Computed values

Formula  Symmetry  Case  Theory  Average outward movement of the atoms coordinating the defect site [Å]  max. displacement of host atoms [Å]
trigonal Pb$_2$SnS$_2$Te  #156  point defect S$_{Sn}^{0}$, 24-atom cell  PBE  0.098  0.216